Computed values

MoTaS2Se2 [P-6m2, #187] by DFT-LDA (remark: doubtful: it includes the strain energy of another functional's geometry) => ΔEf -0.9 eV/atom
NbTaNa2O6 [P4/m, #83], +3% biaxial strain in the (001) plane by PET-OMAD-S (machine-learned potential) => V/N 13 Å³/atom
Mo2S3Te [P3m1], P3m1 order with 20% unlike pairs by PBE+D3(BJ) => V/N 19 Å³/atom
TlCr2 [I4/mmm, #139], +3% biaxial strain in the (001) plane, other dimensions held by GGA-PBEsol => average nearest-neighbor distance 2.589 Å, minimum distance from Cr to its nearest neighbors 2.434 Å, distance from chromium to the furthest atom in its first coordination sphere 2.434 Å